DFT results

ordered LiTa0.5Nb0.5O3 (#146) by PBE → volume 10.8 Å³/atom
Sr2PdZnSi6 (#8) by PBE → volume 19.2 Å³/atom
Mg2SnZn3S3Se3 (P31m) by PBE → volume 24.7 Å³/atom
In2Al5GaAs5N3 (#6) by PET-MAD-S 1.6 (machine-learned potential) → volume 18.4 Å³/atom
ordered Hf0.5Ti0.5O2 (#31) by SevenNet-0 (machine-learned potential) → volume 19.1 Å³/atom
CdPbSTe (#160) by PBEsol → volume 26.2 Å³/atom
Fe3NiP2 (Pmn21) by PBEsol → volume 10.6 Å³/atom
Lu2PtCoSb2 (#160) by PBEsol → volume 20.9 Å³/atom
Li2Mg4GaAg (#123) by revTPSS → volume 18.0 Å³/atom
CdGeN2 (P3m1) by PBEsol → volume 13.4 Å³/atom
Cd6S3TeSe2 (#157) by PBE → volume 28.8 Å³/atom
ordered Cd0.5Zn0.5SnO3 (#146) by SevenNet-0 (machine-learned potential) → volume 12.7 Å³/atom